{"formula": "Ca2Co", "sg": "Pnma", "xc": "r²SCAN+rVV10", "formation energy [eV/atom]": 0.13}
{"formula": "Sc2NiPt", "sg": "Fm-3m", "xc": "DFT-r2SCAN", "formation energy [eV/atom]": -0.91}